Simulation summary

DFT (r2SCAN) gives Si2SeS (space group P1) a calculated band gap of 0.5 eV.
MS-PBEl gives Zr3O (space group R-3c) a calculated band gap of 0.0 eV.
HSE12 predicts that thortveitite-type Co2P2O7 has a calculated band gap of 5.5 eV.
DD-RSH-CAM gives OsRb2O2F4 (space group C2/m) a calculated band gap of 6.4 eV.
DFT-PBEsol gives the (10-10) BiMg5 surface (space group P-62m) (thickness t = 9.6 Å) a calculated band gap of 0.0 eV.
DFT-PBEsol gives WCrV2 (space group Imm2) (remark: doubtful: it relaxed to a cell whose proportions differ from the given one's by over 8%) a calculated band gap of 0.0 eV.
DFT (r2SCAN) predicts that the (100) ZrHf2O surface (space group Pnna) (thickness t = 8.3 Å) has a calculated band gap of 0.0 eV.
DFT-PBEsol gives the (11-20) Zr2HfSiC4 surface (space group P3m1) (thickness t = 8.6 Å) a calculated band gap of 0.7 eV.
vdW-DF2 predicts that WV3Ta2 (space group R-3m) has a calculated band gap of 0.0 eV.
AM05 gives the (11-20) Hg2Cd3Se5 surface (space group R3m) (thickness t = 6.5 Å) a calculated band gap of 1.4 eV.
BEEF-vdW gives the (110) Bi2GaIn surface (space group I-42d) (thickness t = 4.6 Å) a calculated band gap of 0.6 eV.
HISS+SOC gives the (110) Sc2AsSb surface (space group P4/mmm) (thickness t = 8.4 Å) (remark: doubtful) a calculated band gap of 0.3 eV.
DFT-PBEsol gives the (110) Zn2PtCo surface (space group Fm-3m) (thickness t = 6.2 Å) a calculated band gap of 0.0 eV.
DFT (LDA) gives the (001) TiLaO3 surface (space group C2/m) (thickness t = 17.5 Å) a calculated band gap of 0.0 eV. When bulk TiLaO3 (perovskite) is measured, the band gap is 0.2 eV (Mott insulator).
hybrid DFT (HSE06) predicts that Ir2Cu2Ag2Ni (space group Cm) has a calculated band gap of 0.0 eV.
hybrid DFT (HSE06) predicts that the (11-20) surface of KBr3 (space group R-3m) (10.6 Å film) has a calculated band gap of 3.2 eV.